Calculated properties

crystal, symmetry, theory, remark, result
K-Pt compound K2Pt, Fm-3m, HSE06 + spin-orbit coupling, "The holes are so heavy that they may hop rather than move in bands, which the calculation assumes", intrinsic σ/τ at 900 K 0.00081 ×10¹⁸ per Ω m s
cesium gold chloride CsAuCl4, C2/c, r²SCAN + spin-orbit coupling, -, intrinsic electrical conductivity in the most conductive direction divided by the relaxation time at 900 K 0.00011 ×10¹⁸ per Ω m s
YCuSnSe2S, Cmcm, HSE06 + spin-orbit coupling, -, σ_aa/τ at zero doping and T = 900 K 9.3e-05 ×10¹⁸ per Ω m s; σ_bb/τ at zero doping and T = 900 K 7.7e-05 ×10¹⁸ per Ω m s; intrinsic σ/τ along c at 900 K 2.4e-05 ×10¹⁸ per Ω m s
Y6Ge3S14, P3, r²SCAN + spin-orbit coupling, "The undoped crystal's own electrons and holes change the coefficient by 10 μV/K or more up to 10¹⁸ per cm³ at 900 K, and the second set's often at heavier doping and lower temperature too. Those values hang on the gap, and on giving electrons and holes the same relaxation time. r2SCAN usually makes a gap too narrow. HSE06 gives these bands a gap of 1.98 eV; The holes are so heavy that they may hop rather than move in bands, which the calculation assumes", intrinsic σ/τ along c at 900 K 0.0024 ×10¹⁸ per Ω m s
IrS2, Pnma, r²SCAN + spin-orbit coupling, "The undoped crystal's own electrons and holes change the coefficient by 10 μV/K or more up to 10¹⁸ per cm³ at 600 K and up to 10²⁰ at 900 K, and the second set's often at heavier doping and lower temperature too. Those values hang on the gap, and on giving electrons and holes the same relaxation time. r2SCAN usually makes a gap too narrow. HSE06 gives these bands a gap of 1.11 eV", σ_aa/τ at zero doping and T = 300 K 2.4e-05 ×10¹⁸ per Ω m s; σ_bb/τ at zero doping and T = 300 K 3.1e-05 ×10¹⁸ per Ω m s; σ_bb/τ at zero doping and T = 600 K 0.037 ×10¹⁸ per Ω m s; σ_bb/τ at zero doping and T = 900 K 0.49 ×10¹⁸ per Ω m s; intrinsic σ/τ along c at 300 K 1.3e-05 ×10¹⁸ per Ω m s; intrinsic σ/τ along c at 600 K 0.017 ×10¹⁸ per Ω m s
WMo3Te2Se6, P3m1, r²SCAN + spin-orbit coupling, "The undoped crystal's own electrons and holes change the coefficient by 10 μV/K or more up to 10¹⁸ per cm³ at 600 K and up to 10²⁰ at 900 K, and the second set's often at heavier doping and lower temperature too. Those values, of which some even have their sign reversed, hang on the gap, and on giving electrons and holes the same relaxation time. r2SCAN usually makes a gap too narrow. HSE06 gives these bands a gap of 0.83 eV", intrinsic σ/τ along c at 300 K 1.7e-07 ×10¹⁸ per Ω m s; intrinsic σ/τ along c at 600 K 0.0011 ×10¹⁸ per Ω m s
hexagonal ZnIn2S4, P-3m1, HSE06 + spin-orbit coupling, -, intrinsic σ/τ along c at 600 K 0.00013 ×10¹⁸ per Ω m s; intrinsic σ/τ along c at 900 K 0.0032 ×10¹⁸ per Ω m s
copper zinc tin sulfide Cu2ZnSnS4, P-42c, HSE06 + spin-orbit coupling, -, σ_aa/τ at zero doping and T = 600 K 1.9e-05 ×10¹⁸ per Ω m s; intrinsic σ/τ along c at 600 K 1.8e-05 ×10¹⁸ per Ω m s
Ba5Sb2OSe, P4/mmm, HSE06 + spin-orbit coupling, -, intrinsic σ/τ at 600 K 0.00034 ×10¹⁸ per Ω m s; intrinsic σ/τ at 900 K 0.012 ×10¹⁸ per Ω m s
paraelectric Sn2P2S6, -, r²SCAN + spin-orbit coupling, -, "intrinsic electrical conductivity in the most conductive direction divided by the relaxation time at 900 K 0.00011 ×10¹⁸ per Ω m s; σ_2/τ (undoped, 900 K) 2.8e-05 ×10¹⁸ per Ω m s; lowest principal conductivity over scattering time at 900 K without doping 2.5e-05 ×10¹⁸ per Ω m s"
Cd5Te4Se, P3m1, HSE06 + spin-orbit coupling, -, intrinsic σ/τ along c at 600 K 0.00015 ×10¹⁸ per Ω m s; intrinsic σ/τ along c at 900 K 0.0035 ×10¹⁸ per Ω m s
cinnabar-type HgTe, -, r²SCAN + spin-orbit coupling, "The undoped crystal's own electrons and holes change the coefficient by 10 μV/K or more up to 10¹⁸ per cm³ at 600 K and up to 10¹⁹ at 900 K, and the second set's often at heavier doping and lower temperature too. Those values, of which some even have their sign reversed, hang on the gap, and on giving electrons and holes the same relaxation time. r2SCAN usually makes a gap too narrow. HSE06 gives these bands a gap of 0.89 eV", σ_aa/τ at zero doping and T = 300 K 6.2e-06 ×10¹⁸ per Ω m s; intrinsic σ/τ along c at 300 K 9.6e-06 ×10¹⁸ per Ω m s